Computed values

YScTa₂Ir₄Sb₄ (space group Pm), 1:1 superlattice / HLE17 / calculated band gap 0.6 eV